Calculated properties

[GGA-PBEsol] Pb2ZrTiO6 [P21/c]: lowest q = 0 optical phonon frequency ν_opt (minus sign if imaginary) = -200.6 cm^-1
[PET-OMAD-S (machine-learned potential)] rhombohedral LiVO₂ [R-3m]: lowest q = 0 optical phonon frequency ν_opt (minus sign if imaginary) = 273.5 cm^-1